{"formula": "thermally activated ALD of PtSi using Pt(CH2CHCH2)2/Si2Cl6/H2 cycles on PtSi(011) terminated by silicon (cell edges b < a < c)", "case": "doses: 10 Pa for 2 s then 100 Pa for 10 s then 100 Pa for 10 s, with 5 s purges", "xc": "a mean-field microkinetic model on RPBE//rev-vdW-DF2 (worse than guessing on published processes)", "remark": "this model missed its lab check; growth from the precursor alone may be false; the model has no sink for the precursor's carbon, so any that stays limits growth; saturation is unsure, as dense layers rebuild the surface; no growth of PtSi; that may be false, as this functional puts deposition too far uphill", "net GPC (Pt, 100 °C) [atoms/nm²]": 0.00, "net GPC (Si, 100 °C) [atoms/nm²]": 0.00}